First-principles data

| Formula | Space group | Case | Method | Remark | Result |
|---|---|---|---|---|---|
| reaction Pt(PF3)2* → Pt(PF3)* + PF3* on Si-terminated PtSi(011) (axes b < a < c) precovered with 10.1 Si per nm² | - | periodic surface cell of 1.58 square nanometres | rev-vdW-DF2 | this method missed its lab check on clean surfaces' barriers; it binds differently on the clean surface | change in transition-state energy from the clean surface, with both energies relative to the gas -0.64 eV |
| gas-phase reaction W(NH2)Cl5 + NH3 → W(NH2)2Cl4 + HCl | - | - | CCSD(T)//ωB97X-D3(BJ) | the same calculation in ωB97M-V missed its lab check on transition metals' reaction enthalpies | enthalpy change from reactants to products at 298 K -17.7 kJ/mol |
| gaseous GeF3Br | - | name: bromotrifluorogermane | binary-encounter-Bethe (BEB) theory on G0W0 levels//ωB97X-D3(BJ) | not checked against measurements | total ionisation cross section σ_ion for 200 eV electrons 8.00 Å²; total ionisation cross section σ_ion for 500 eV electrons 5.02 Å²; total ionisation cross section σ_ion for 1000 eV electrons 3.13 Å² |
| the reaction RhCl(PF3)2* → RhCl(PF3)* + PF3* on Rh(211) precovered with 7.9 O per nm² | - | 1.78 nm² cell | RPBE//rev-vdW-DF2 | the barrier may be far too high, as the path may not begin at the reactant's lowest pose; the layer rearranges into a higher form than its reference, and a lower one may exist | energy of the activated complex relative to the reactant in the gas phase 0.27 eV |
| α-cristobalite SiO2(101) with 4.9 F per nm² | - | etch step (*O)SiF3 + CF3(g) → *O• + SiF3(CF3)(g) (CF3• breaking the last Si-O back bond, from the Si side; once the site has reacted with 2 HF), 1.63 nm² cell | r²SCAN+rVV10 | - | pre-reaction highest occupied energy level of the slab with respect to vacuum -9.17 eV; pre-reaction lowest unoccupied energy level of the slab with respect to vacuum -2.26 eV; difference in outward supercell dipole between the transition state and the starting surface (TS minus surface) -0.41 e Å |
| otherwise clean Si(001)-2×1 | - | band of the Ge-H stretch of GeH bonded to three Si (one mode per cell) at the reacting site before the step Cl* + H* → HCl(g) (at the two atoms of one dimer (Si-Cl and Ge-H)), 2.4 nm² cell | r²SCAN+rVV10 | not checked against measurements | infrared intensity I⊥ (per cell, field perpendicular to the surface plane) 16 km/mol |
| 4H-silicon carbide | - | Ge-H pair (Ge_Si–H_i), Si site with quasi-cubic stacking, spin magnetic moments of 0 μB in the +1 charge state and 1 μB in the 0 charge state, with the +1 state in a metastable atomic configuration | r²SCAN | a lower electronic state was found; one charge is never the lowest (negative U); one vibration describes it poorly; from an extrapolated curve; such values missed their lab check | Huang–Rhys factor on the q = 0 potential energy surface, starting from the q = +1 structure 24 |
| β-Si3N4(10-10) with 4.5 NH2 and 4.5 NH per nm² | - | band of the Si-N stretch of NH2 bonded to Hf and Si (mixed with the wag of NH2 bonded to Si; 2 modes per cell) at the reacting site after the step N-H* + Hf(NMe2)4 → N-Hf(NMe2)3* + HNMe2, 1.3 nm² cell | GGA-PBEsol | the product may have lower forms | bond length averaged over the stretching bonds 1.782 Å |
| Cl-terminated (-111) surface of monoclinic HfO2 with 9.2 Cl atoms per nm² | - | ligand transfer Cl* + Ga(CH3)3 → CH3* + GaCl(CH3)2, which hands CH3 to a top Hf atom (originally bonded to 4 O and 3 Cl), in-plane supercell area: 1.31 nm2 | r²SCAN+rVV10 | a far lower form of the product probably exists; includes the strain of a crowded layer | zero-point correction to ΔEr, non-interacting reactants to non-interacting products 0.03 eV |
| wurtzite AlN | P63mc | Ge on Al's site next to interstitial N, charge +1, spin 1/2, about Cs symmetry, nucleus: N with 1 N at 1.34 Å and 3 Al at 1.85 to 2.22 Å, part of the defect, 1.34 Å from the atom with the most spin | HSE | - | smallest-magnitude principal value of the ¹⁴N hyperfine tensor -10.6 MHz; ¹⁴N A-tensor eigenvalue of intermediate magnitude -11.2 MHz; largest-magnitude principal value of the ¹⁴N hyperfine tensor 37.3 MHz; core spin-polarisation contribution to the ¹⁴N Fermi contact term -15.2 MHz |
| reaction Ti(CH3CH(CH3)O)4(g) + (CH3)2NNH2(g) → TiN(s) + 3 CH3C(CH3)O(g) + CH3CH2CH3(g) + HN(CH3)2(g) + 1/2 H2(g) + H2O(g) | - | - | RPBE//rev-vdW-DF2 | this method missed its lab check, putting depositions too far uphill | electronic energy change of the reaction, ΔE 0.43 eV; ΔG at 200 °C with each gas at 1 bar -3.46 eV; ΔG at 300 °C with each gas at 1 bar -4.17 eV; ΔG at 400 °C with each gas at 1 bar -4.88 eV |
| hydrolytic cleavage of the silicon–nitrogen bond of the SiCN model compound SiF3-N(CH3)2 facilitated by aqueous H3PO4 | - | microsolvated by 3 extra waters, 1 mol/L etchant, associative route | PBE0-D3(BJ)/SMD//B3LYP-D4 | this method missed its lab check; the change with temperature is unreliable; rough, as its top isn't a saddle; ωB97M-V's Si-N barriers are far below those from measured etch rates | log10 of the per-bond transition state theory rate in s⁻¹ at 80 °C in 1 M etchant 4.2; log10 of the per-bond transition state theory rate in s⁻¹ at 160 °C in 1 M etchant 6.0 |